Simulation summary

Within GGA-PBEsol, AlB2-type molybdenum diboride is found to have a density of states within about 0.2 eV of the Fermi level of 0.484 states/eV per atom and a mean Fermi velocity of 6.524 10⁵ m/s.
Within DFT-LDA, HgCuAg (Imma) is found to have a density of states within about 0.2 eV of the Fermi level of 0.303 states/eV per atom.
CuSc2S3Se (P-6m2) was studied in PBE+D3(BJ), where its density of states within about 0.2 eV of the Fermi level equals 0.325 states/eV per atom, its spin polarisation near the Fermi level equals -44.26 % and its largest spin moment on one atom equals 0.152 μB.
Within DFT-LDA, Mn2B (dimanganese boride) (I4/mcm) is found to have a density of states within about 0.2 eV of the Fermi level of 0.780 states/eV per atom.
Within r2SCAN+D3(BJ), In2Ag3Au (P-6m2) (+2.4% (0001) biaxial strain) is found to have a density of states within about 0.2 eV of the Fermi level of 0.212 states/eV per atom.
CoNiLaGe2 (I-4m2) was studied in GGA-PBEsol, where its density of states within about 0.2 eV of the Fermi level equals 0.748 states/eV per atom, its spin polarisation near the Fermi level equals -10.68 % and its largest spin moment on one atom equals 0.895 μB.
ZrFeAuIn (P4mm) was studied in GGA-PBEsol, where its density of states within about 0.2 eV of the Fermi level equals 0.556 states/eV per atom, its mean Fermi velocity equals 3.598 10⁵ m/s, its spin polarisation near the Fermi level equals -8.98 % and its largest spin moment on one atom equals 1.596 μB.
Co2CaSrO4 (I4/mmm) was studied in RPBE, where its density of states within about 0.2 eV of the Fermi level equals 0.706 states/eV per atom, its spin polarisation near the Fermi level equals -73.37 % and its largest spin moment on one atom equals 1.789 μB.
PbCdAg2 (Fm-3m) was studied in GGA-PBEsol, where its density of states within about 0.2 eV of the Fermi level equals 0.321 states/eV per atom, its mean Fermi velocity equals 11.84 10⁵ m/s, its elastic constant C11 equals 71.29 GPa, its elastic constant C12 equals 74.16 GPa and its elastic constant C44 equals 8.82 GPa.
CoNi4Al5 (P4/mmm) (+1% uniaxial strain along [100], other dimensions held) was studied in GGA-PBEsol, where its density of states within about 0.2 eV of the Fermi level equals 0.477 states/eV per atom, its energy relative to the unstrained cell equals 0.881 meV/atom and its uniaxial stress, positive in tension equals 2.426 GPa.
Within r²SCAN, TaSF2 (P4/mmm) (+2% (001) biaxial strain) is found to have a density of states within about 0.2 eV of the Fermi level of 0.504 states/eV per atom and a mean Fermi velocity of 4.737 10⁵ m/s.
LaCo2Ge2 (I4/mmm) was studied in DFT-LDA, where its density of states within about 0.2 eV of the Fermi level equals 0.858 states/eV per atom.